Calculated properties

compound & case & functional & remark & result \\
\hline
the reaction cyclo[CCHCHCHCHCH]* → cyclo[CCCHCHCHCH]* + H* on Ru/Si-terminated CsCl-type RuSi(110) & - & r²SCAN+rVV10//rev-vdW-DF2 & the same calculation in rev-vdW-DF2 missed its lab check & forward activation barrier from the adsorbed reactant 1.01 eV \\
Σ73 (1 1 12)[1-10] symmetric tilt grain boundary in bcc W & - & r²SCAN & this method missed its lab check; may depend on the cell's size & σGB (grain boundary energy) 2.131 J/m²; ΔV/A 0.22 Å \\
wurtzite-type Al0.83Sc0.17N with yttrium substituted on 2.08% of the cation sites & stress-free, one quasi-random Al39Sc8YN48 cell, single domain & r²SCAN & the same calculation in r2SCAN+rVV10 missed its lab check & piezoelectric charge constant d33 10.2 pm/V; piezoelectric charge constant d31 -4.0 pm/V; piezoelectric charge constant d15 -2.9 pm/V; thin-film piezoelectric coefficient d33,f along c, substrate-clamped 6.71 pm/V \\
a-GaZnO (Ga:Zn = 1:1) & O atom (neighbours Ga at 1.85 Å (which has 3 O), Ga at 1.89 Å (4 O), Zn at 1.93 Å (4 O); 3.13 Å from the defect) at an O vacancy (charge +1; the missing O was bonded to 2 Ga and 1 Zn; nearest metals Ga at 1.9 Å, Ga at 1.9 Å, Ga at 3.5 Å, Ga at 3.6 Å and Zn at 3.6 Å) & r²SCAN & a learned potential made the glass; the structure isn't a minimum in HSE06; this form is never the stable one in HSE06 & atomic s spin population ρs in the PAW sphere 0.005 electrons; p-projected spin density integrated over the atomic PAW sphere 0.059 electrons \\